Simulation summary

Y$_8$Bi$_3$SbS$_6$ [P-6m2, No. 187] by revPBE (remark: doubtful: it includes the strain energy of another functional's geometry) → enthalpy of mixing ΔH$_{mix}$ from the P-6m2 end members Y$_4$Sb$_2$S$_3$ and Y$_4$Bi$_2$S$_3$ 5.931 meV atom⁻¹